Simulation summary

orthorhombic Mo1 N4 Zr3 (Cmmm), under uniaxial strain of +1.5% in the [010] direction, other dimensions fixed by DFT-PBEsol -> mean NN distance 2.242 angstrom, shortest bond length from N to its first coordination sphere 2.241 angstrom, longest N bond length in the first coordination shell 2.299 angstrom
α-Zr (P63/mmc) by DFT-PBEsol (remark: doubtful) -> mean NN distance 3.152 angstrom, avg. NN distance at the Zr site (12 neighbors) 3.168 angstrom